crystal & space group & case & theory & result \\
\hline
rubidium mercury oxide Rb₄Hg₂O & #12 & (010) facet, 8.5 Å film & r²SCAN & mean NN distance 2.675 angstrom; slab thickness between the outermost nuclei 7.111 angstrom; shortest interatomic contact 2.513 angstrom \\
La₂Co₄Ge₃P & #99 & K substitutional on La (K_{La}) (next to 8 Co, 6 Ge, 4 La and 4 P), 1 in 6 & PBEsol+DMFT & largest persistent d-electron local moment in the paramagnet 0.373 Bohr magnetons; maximum short-time (τ = 0) d-shell moment 1.429 Bohr magnetons \\